Computed values

1. Si(100)-2×1 surface saturated with H–Si–Si–OH dimers, all oriented the same way within a row, In atom (bonded to 3 Cl, and to O of the surface) of intact adsorbed InCl3, adsorption density 0.85 nm⁻²: r2SCAN on r2SCAN+rVV10 geometries (remark: the surface is metastable, as it has a lower form) ground-state Bader charge of In 1.68 e